rhenium molybdenum oxide (Re<sub>2</sub>MoO<sub>9</sub>) [I4/mmm], I4/mmm order with 67% unlike pairs / PET-OMat-S (machine-learned potential) / mean atomic volume: 13.7 Å³/atom
Bi2CdPb [P-4m2], fixed CdGeBi2 cell / LDA / mean density of states in a window of roughly ±0.2 eV centred on E<sub>F</sub>: 0.554 states/eV per atom
HfTa [Cmmm] / revPBE / mean density of states in a window of roughly ±0.4 eV centred on E<sub>F</sub>: 1.569 states/eV per atom
corundum-type Mg<sub>4</sub>Ta<sub>2</sub>O<sub>9</sub> [P-3c1], +3% biaxial strain in the (11-20) plane / HSE06@PBE / calculated E<sub>g</sub>^dir: 6.163 eV
zirconium disulfide [P6<sub>3</sub>/mmc] / GFN1-xTB (tight binding) (remark: doubtful: it relaxed to a cell whose proportions differ from the given one's by over 8%) / structural energy difference relative to the Fm-3m form: 196.5 meV per atom
MgAl<sub>2</sub>S<sub>2</sub>Se<sub>2</sub> [R-3m], -1.6% biaxial strain in the (0001) plane / HSE06 / calculated E<sub>g</sub>^dir: 3.584 eV
intermetallic Ta<sub>2</sub>Fe<sub>3</sub>Ga [P6<sub>3</sub>/mmc] / revTPSS / net magnetic moment μ: 0.79 μB per atom
NbTi3O8 [C222], -1% biaxial strain in the (001) plane / MACE-MPA-0 (machine-learned potential) / strain energy per atom: 1.421 meV per atom / mean in-plane normal stress in the tension-positive convention: -1.869 GPa